DD-r2SCAN run on zircon-type hafnium orthosilicate, yttrium-lanthanum pair (Y_Hf–La_Hf), most favourable atomic arrangement for each defect charge (remark: the supercell may bias an open shell's anisotropy; not checked against measurements) finished: rate of change of the formation energy with equibiaxial tensile strain in (001), charge -1, Fermi level at the top of the valence band = -504 meV/%, strain sensitivity of the defect formation energy under [100] uniaxial tensile stress, signed minimum over orientations (q = -1, Fermi level at VBM) = -255 meV/%, formation energy change per unit tensile strain under [100] uniaxial stress, highest value over orientations, q = -1, EF at the valence band maximum = -222 meV/%
r²SCAN run on amorphous In-Ga-Zn-O (In:Ga:Zn = 1:1:2), O atom (bonded to 2 In and 1 Ga; 3.91 Å from the defect) at interstitial H (charge -1; as a hydroxyl; nearest metals Ga at 2.3 Å, Zn at 2.4 Å, In at 3.0 Å, Ga at 3.1 Å and In at 3.1 Å) (remark: such values missed their lab check; a learned potential made the glass; it may ionize in a larger cell; metals trap two of the electrons, and in HSE06 such forms are almost never as stable as charge +1) finished: C_Q(¹⁷O) = 5.70 MHz, EFG asymmetry parameter η = 0.64
LAK on r2SCAN geometries run on 4H-SiC (space group P6₃mc) in which Be replaces 6.25% of the C atoms (3.0×10²¹ cm⁻³), charge-neutral periodic doping, quasicubic site bonded to 4 silicon atoms, cell fixed to the undoped r2SCAN lattice, dopant site symmetry 3m, no spin-orbit interaction (remark: not checked against measurements; another form is close in energy, and other methods may prefer it; the valence band edge is ill-defined) finished: calculated ⟨E⟩ of the 3rd-lowest majority-spin impurity band in the gap w.r.t. the valence band top = 1.42 eV, calculated bottom of the third-lowest majority-spin impurity band in the gap (above the valence band edge) = 0.82 eV, calculated top of the third-lowest majority-spin impurity band in the gap (above the valence band edge) = 2.12 eV, occupancy of the 3rd-lowest majority-spin in-gap impurity band = 33 %, share on Be of the third-lowest majority-spin impurity band in the gap = 30 %, share on Be's neighbors of the third-lowest majority-spin impurity band in the gap = 36 %
r²SCAN run on monoclinic HfO2 in P21/c, interstitial Mg, charge +2 finished: 4th shortest Mg–O interatomic distance = 2.01 angstrom, bond-stretching force constant k between Mg and its 4th closest O atom = 4.0 eV/Å², 5th shortest Mg–O interatomic distance = 2.08 angstrom, bond-stretching force constant k between Mg and its 5th closest O atom = 2.1 eV/Å², d(Mg–Hf) to the closest Hf atom = 2.51 angstrom, Mg–Hf stretching force constant for the nearest Hf atom = 10.1 eV/Å²
r²SCAN run on RuTi in Pm-3m, dissolved Zn, rich limits set by the pure elements or spontaneous vacancies, ignoring other compounds (remark: this method missed its lab check; this route is in doubt) finished: activation energy for Ru-vacancy-mediated diffusion at equilibrium under Ru-rich conditions, referenced to the most stable site = 9.26 eV, equilibrium Ea for Ru-vacancy-assisted diffusion from the ground-state site, Ti-rich = 5.36 eV
HSE run on C in Fd-3m, Os on C's site, charge +1, spin 1/2, about D2d symmetry, nucleus: C with 4 C at 1.53 to 1.54 Å, 5.05 Å from the atom with the most spin, mean of 4 alike finished: ¹³C hyperfine tensor eigenvalue with the smallest absolute value = 1.81 MHz, A(¹³C) principal value (second largest in magnitude) = 1.89 MHz, ¹³C hyperfine principal value Azz (largest in magnitude) = 3.04 MHz, part of the ¹³C hyperfine constant a_iso due to core-electron spin polarization = -0.24 MHz
PBEsol on r2SCAN geometries run on Ti2N (dititanium nitride) in No. 136, iron diffusing by the vacancy mechanism, at a Ti lattice site with a paired Ti vacancy, rich limits bounded by the pure elements or by spontaneously forming vacancies, no competing compounds included (remark: the same calculation in r2SCAN missed its lab check; diffusion in real samples may be far faster) finished: activation energy for diffusion including vacancy formation in the titanium-rich limit = 5.96 eV, activation energy for diffusion including vacancy formation in the nitrogen-rich limit = 3.75 eV
r²SCAN run on amorphous Ga-Zn oxide (Ga:Zn = 1:5), O atom (bonded to 4 Zn; 3.72 Å from the defect) at an O vacancy (charge 0; the missing O was bonded to 1 Ga and 2 Zn; nearest metals Ga at 1.5 Å, Zn at 1.5 Å, Zn at 2.2 Å, Zn at 3.2 Å and Zn at 3.6 Å) (remark: such values missed their lab check; a learned potential made the glass) finished: C_Q(¹⁷O) = 1.63 MHz, EFG asymmetry parameter η = 0.55
DD-PBE0 on HSE06 geometries run on zinc blende SiGe in No. 216, rhenium substituting for silicon (Re_Si), an ordered alloy, charge +1, spin 1, about Td symmetry, nucleus: Si with 4 Ge at 2.40 Å, 7.85 Å from the atom with the most spin, mean of 12 alike finished: Voronoi spin population of the atom = 0.002 electrons
DD-PBE0 run on Cl on O's site in amorphous Ga-Zn oxide (Ga:Zn = 5:1), at an O site originally bonded to Ga at 1.83 Å, Ga at 1.84 Å, Ga at 1.92 Å (remark: a learned potential made the glass; not checked against measurements; one site in one model) finished: Fermi level, counted upwards from the conduction band minimum, at which the ion takes two electrons and parts into a neutral O vacancy and a distant ion (charge +1) = -1.17 eV
ωB97M-V/C-PCM//B3LYP-D4 run on wet-etch step in which aqueous F⁻ breaks the Sc-O bond of the Sc2O3 cluster model ScF2(H2O)-OSc(OH)2(H2O), 3 additional explicit H₂O, etchant at 1 mol L⁻¹, path starting with binding of the new group at the metal center (remark: this method missed its lab check; includes the metal's uptake of water; the metal may hold too few waters; forms with a further bridge, which can be much lower, were left out) finished: Gibbs free energy of the product complex relative to the separated reactants at 25 °C = -121.2 kJ mol⁻¹
r2SCAN+rVV10 run on a free-standing (-111) film of 6 cation layers cut from monoclinic (P21/c) Hf0.5Zr0.5O2, Hf and Zr in alternate planes, bare, doped with 1 Mg for Hf and 1 O vacancy per 44 Å² cell, dopants in the middle layers (remark: not checked against measurements) finished: effective coordination number averaged over Mg sites = 5.8, ⟨d_bond⟩ of Mg = 2.126 angstrom, average Bader charge of Mg = 1.70 e, minimum distance between Mg and the oxygen vacancy = 2.21 angstrom, change in bond vectors far from the dopant atoms (mean) = 0.04 angstrom
transition-state theory on RPBE//r2SCAN+rVV10 run on bare TiN(100), reaction SiH2Cl2 → SiH2Cl* + Cl* (dissociative adsorption), 1.16 nm² cell (remark: r2SCAN+rVV10 missed its lab check on barriers; its electronic state is in doubt) finished: log10 of the rate constant in s⁻¹ from the adsorbed state at 100 °C = 10.0, log10 of the rate constant in s⁻¹ from the adsorbed state at 200 °C = 10.7, log10 of the rate constant in s⁻¹ from the adsorbed state at 300 °C = 11.3, log10 of the rate constant in s⁻¹ from the adsorbed state at 400 °C = 11.6
HSE06 on r2SCAN geometries run on amorphous In-Ga-Zn-O (In:Ga:Zn = 1:3:6), Zn atom (bonded to 4 O; 3.98 Å from the defect) at an O vacancy holding one H (charge -1; as H on metal; the missing O was bonded to 1 Ga and 3 Zn; nearest metals Zn at 1.9 Å, Zn at 2.0 Å, Ga at 2.1 Å, Zn at 2.7 Å and Ga at 2.8 Å) (remark: such values missed their lab check; a learned potential made the glass; metals trap two of the electrons, and in HSE06 such forms are almost never as stable as charge +1) finished: C_Q (e²qQ/h) of ⁶⁷Zn = -15.7 MHz
r²SCAN run on amorphous In-Ga-Zn-O (In:Ga:Zn = 10:1:1), O atom (bonded to 4 In; 3.00 Å from the defect) at an O vacancy holding one H (charge -1; as H on metal; the missing O was bonded to 3 In and 1 Ga; nearest metals In at 1.8 Å, Ga at 1.9 Å, In at 2.4 Å, In at 2.8 Å and In at 3.4 Å) (remark: such values missed their lab check; a learned potential made the glass; it may ionize in a larger cell; metals trap two of the electrons, and in HSE06 such forms are almost never as stable as charge +1) finished: C_Q(¹⁷O) = 2.15 MHz, EFG asymmetry parameter η = 0.08
LAK on r2SCAN geometries run on MgZnO2 (Pmc21) with Sb on 12.5% of the Mg sites (2.6×10²¹ cm⁻³), ordered alloy, periodic array of neutral dopants, at the undoped r2SCAN lattice, site symmetry m, no spin-orbit coupling (remark: not checked against measurements; the host is distorted throughout the cell; another form is close in energy, and other methods may prefer it) finished: mean energy of the majority-spin Sb p level in the conduction band (above the valence band edge) = 4.85 eV, bottom of the majority-spin Sb p level in the conduction band (above the valence band edge) = 3.74 eV, top of the majority-spin Sb p level in the conduction band (above the valence band edge) = 6.24 eV, filling of the majority-spin Sb p level in the conduction band = 0.0 %, share on Sb of the majority-spin Sb p level in the conduction band = 37 %